First-principles data

According to r2SCAN+rVV10, ordered La3PTe1.5S0.5 (space group C2/m) has a states at the Fermi level of 0.41 per eV per atom. According to DFT (r2SCAN), IrPt4Zn5 (space group P4/mmm) has a mean Bader charge (Ir) of -0.65 e, a mean Bader charge (Pt) of -0.66 e and a mean Bader charge (Zn) of 0.66 e. According to r2SCAN+rVV10, Sc5SbTe4 (space group I4/m) has a states at the Fermi level per eV per atom of its element (Sc 3d) of 1.19, a states at the Fermi level per eV per atom of its element (Sb 5s) of 0.006, a states at the Fermi level per eV per atom of its element (Sb 5p) of 0.073, a states at the Fermi level per eV per atom of its element (Te 5s) of 0.006 and a states at the Fermi level per eV per atom of its element (Te 5p) of 0.068. At the DFT (r2SCAN) level, RhPd4Pt4 (space group I4/mmm) shows a states at the Fermi level per eV per atom of its element (Rh 4d) of 1.96, a states at the Fermi level per eV per atom of its element (Pd 4d) of 0.89 and a states at the Fermi level per eV per atom of its element (Pt 5d) of 1.14.